Computed values

formula	case	functional	remark	²⁹Si isotropic hyperfine coupling constant [MHz]	²⁹Si anisotropic HFCC A_aniso (A∥ = A_iso + 2A_aniso) [MHz]
β-silicon nitride	Mg dopant on a Si site neighboring antisite Si on the N sublattice, charge -2, spin 1/2, on the N site with 3 Si at a mean 1.74 Å, about Cs symmetry, nucleus: Si with 3 N at 1.76 to 1.78 Å and 1 Si at 2.21 Å, 2.21 Å from the atom with the most spin, mean of 2 alike	r²SCAN on HSE06 geometries	the isotropic part lacks core polarization	16.2	-2.76
4H-silicon carbide	Mo dopant on a Si site, 4H polytype, charge 0, spin 1, on the quasi-cubic site of Si, about C3v symmetry, nucleus: Si with 4 C at 1.86 to 1.89 Å, 3.12 Å from the atom with the most spin, mean of 9 alike	HSE	the isotropic part lacks core polarization	-23.5	-1.49